crystal & symmetry & system & method & result \\
\hline
Mo$_4$S$_5$Se$_2$Te & - & neutral molybdenum monovacancy (next to 5 S and 1 Te) in a sheet, cell size N$_{atoms}$ = 36 & HISS & largest spin moment on one atom 0.331 μB \\
D03 Fe$_3$Ge & - & aluminum on the germanium site, on 1 of 8 sublattice sites & DFT (r2SCAN) & density of states within about 0.4 eV of the Fermi level 0.789 states/eV per atom; spin polarisation near the Fermi level -52.23 %; net spin moment of the cell 57.22 μB; largest spin moment on one atom 2.708 μB \\
Ga₂SSeTe & Cm & - & SevenNet-0+D3(BJ) (machine-learned potential) & shear modulus (Hill average) 16.27 GPa; Young's modulus (Hill average) 43.10 GPa; Poisson's ratio (Hill average) 0.324; longitudinal speed of sound in a polycrystal 3.514 km/s; transverse speed of sound in a polycrystal 1.793 km/s; elastic Debye temperature 205.1 K \\
NbW$_3$S$_4$Te$_4$ & Pm, no. 6 & selenium on the sulfur site (site 2 of 4), on 1 of 8 sublattice sites & DFT (LDA) & density of states within about 0.4 eV of the Fermi level 0.409 states/eV per atom \\